gallium mononitride (GaN), Be–As defect pair (Be_Ga–As_N), charge 0, spin 1/2, about Cs symmetry, nucleus: N with 1 Be at 1.73 Å and 3 Ga at 1.94 to 1.98 Å, 3.02 Å from the atom with the most spin by r2SCAN on HSE06 geometries (remark: the sign means little, as η is near 1) → CQ(¹⁴N) -0.89 MHz
h-boron nitride, N antisite on the B site (N_B), at the measured lattice, charge -1, spin 1/2, about Cs symmetry, nucleus: N with 1 N at 1.42 Å and 2 B at 1.43 to 1.47 Å, 1.42 Å from the atom with the most spin, mean of 2 alike by r2SCAN on HSE06 geometries (remark: a lower, rearranged state exists) → CQ(¹⁴N) 3.70 MHz, ∫(ρ↑ − ρ↓) dV over the atom's Voronoi cell 0.015 electrons
aluminium nitride (AlN), Ge–B defect pair (Ge_Al–B_Al), charge 0, spin 1/2, about C1 symmetry, nucleus: N with 3 Al at 1.88 to 1.90 Å and 1 Ge at 1.95 Å, 1.95 Å from the atom with the most spin by r2SCAN on HSE06 geometries (remark: this charge is never the stable one) → CQ(¹⁴N) 1.58 MHz, ∫(ρ↑ − ρ↓) dV over the atom's Voronoi cell 0.067 electrons
beta-trisilicon tetranitride (space group P63/m), Mg–Hf defect pair (Mg_Si–Hf_Si), charge -1, spin 1/2, about Cs symmetry, nucleus: N with 1 Si at 1.69 Å, 1 Hf at 1.98 Å and 1 Mg at 2.01 Å, with the most spin by r2SCAN on HSE06 geometries → CQ(¹⁴N) 5.33 MHz, ∫(ρ↑ − ρ↓) dV over the atom's Voronoi cell 0.691 electrons